Within HSE06 ΔSCF on r2SCAN+rVV10 geometries, a C atom (in C6H19HfN4; bonded to 3 H and N; one of 2 alike) of the adsorbed product of the step N-Hf(NEtMe)3* + N2H4 → N-Hf(NEtMe)2(NHNH2)* + HNEtMe (earlier: Hf(NEtMe)4 binds at N-H and loses NEtMe as HNEtMe) on β-Si3N4 (0001) facet functionalized with NH2 at 6.0/nm² and NH at 6.0/nm² (surface coverage 0.67 nm⁻²) (remark: not checked against measurements; the product may have lower forms) is found to have a C 1s CLS referenced to C bonded to 3 H and N in free Hf(NMeEt)4, average of 4 like atoms of -1.45 eV.